Formula	Space group	Case	Method	Workfunction [eV]
RuTi3Zr2N6	C2/m, No. 12	(010) slab, 4.6 Å film	DFT-PBEsol	3.40